DFT results

When InGaAsP [R3m] (at 300 K) is calculated with r2SCAN+rVV10, the lattice thermal conductivity (a) is 23 W/(m K), the lattice thermal conductivity (b) is 23 W/(m K) and the lattice thermal conductivity (c) is 20 W/(m K). We ran r2SCAN on Ba3WO6 [R-3] and found that its mean phonon frequency (Ba) is 105 cm-1, its mean phonon frequency (W) is 179 cm-1 and its mean phonon frequency (O) is 380 cm-1. When the O 1s core level of orthorhombic strontium titanium oxide (SrTiO$_3$) [Imma] (reference: IrO2, in space group 136) is calculated with r2SCAN, the binding energy from the valence band top is 527.73 eV, the binding energy shift is -2.27 eV, the initial state part of the shift is -3.42 eV and the screening part of the shift is 1.15 eV. We ran r2SCAN on sodium hexachlororhodate(III) [P3̄1c, no. 163] (temperature: 300 K) and found that its lattice thermal conductivity (a) is 0.89 W/(m K), its lattice thermal conductivity (b) is 0.89 W/(m K) and its lattice thermal conductivity (c) is 1.1 W/(m K). We ran r2SCAN on Ca3Gd4O9 [R3] and found that its rms displacement along one axis at 0 K (Ca) is 0.051 Å, its rms displacement along one axis at 0 K (Gd) is 0.032 Å and its rms displacement along one axis at 0 K (O) is 0.064 Å. When orthorhombic YAl$_2$N$_3$ [Cmc2$_1$] (at 300 K) is calculated with r2SCAN, the frequency below which heat is carried in 100 nm grains (50%) is 117 cm-1 and the frequency below which heat is carried in 100 nm grains (90%) is 436 cm-1. When mobile electrons in triclinic SrWON$_2$ [P1] is calculated with HSE06 with spin–orbit coupling, the Seebeck coefficient at 300 K (doping 1e+18 per cm³) is -519 μV/K, the Seebeck coefficient at 300 K (doping 1e+19 per cm³) is -323 μV/K, the Seebeck coefficient at 300 K (doping 1e+20 per cm³) is -145 μV/K and the Seebeck coefficient at 300 K (doping 1e+21 per cm³) is -28 μV/K. When holes in the valence band of trigonal BaMg$_2$Sb$_2$ [P$\bar{3}$m1] is calculated with HSE06 with spin–orbit coupling, the highest power factor over relaxation time (300 K) is 5.3 ×10¹⁰ W/(m K² s), the highest power factor over relaxation time (600 K) is 15 ×10¹⁰ W/(m K² s) and the highest power factor over relaxation time (900 K) is 29 ×10¹⁰ W/(m K² s).